Computed values

PBEsol predicts that a (110)-oriented surface of B1 ScN (11.1 Å film) has a work function of 3.2 eV.
PBEsol gives a (001)-oriented surface of CoCu₂ (space group I4/mmm) (5.5 Å film) a work function of 4.8 eV.
PBEsol predicts that a (001)-oriented surface of Hf₂TiN₃ (space group Immm) (18.7 Å film) has a work function of 3.6 eV.
PBE+D3(BJ) gives an ultrathin sheet of ZnAl₂S₄ (space group R3m) (1 layer) (remark: doubtful) a work function of 3.2 eV.